DFT results

compound & space group & functional & result \\
\hline
tetragonal potassium nickel arsenide (KNi2As2) & I4/mmm, tetragonal & PBEsol & density 5.29 g/cm³; states at Fermi level 0.62 per eV per atom \\
monoclinic Ca3SbH9B2 & P21, monoclinic & PBEsol & density 2.47 g/cm³ \\